V_O–2H complex near the interface of a-Al$_{2}$O$_{3}$ on a-InGa$_{3}$Zn$_{2}$O$_{8}$, distance from interface 1 into the amorphous Al$_{2}$O$_{3}$: 1.2 Å by DFT (r2SCAN) (remark: one site in one model; the glass itself may hold the carrier; the passivant doesn't stay bonded at the defect; includes a wider rearrangement of the stack; its depth differs with its charge; the same calculation in HSE06 missed its lab check) -> trap energy E$_{T}$ − E$_{V}$ for the +4/+2 transition, with respect to the a-InGa$_{3}$Zn$_{2}$O$_{8}$ valence band 1.59 eV
O-deficient site (V_O) with added N close to the a-HfO$_{2}$/a-InGa$_{3}$Zn$_{2}$O$_{8}$ interface, distance from interface 1 into the amorphous InGa$_{3}$Zn$_{2}$O$_{8}$: 2.5 Å by HISS (remark: one site in one model; the glass itself may hold the carrier; includes a wider rearrangement of the stack; the same calculation in HSE06 missed its lab check) -> trap energy E$_{T}$ − E$_{V}$ for the 0/-1 transition, with respect to the a-InGa$_{3}$Zn$_{2}$O$_{8}$ valence band 3.49 eV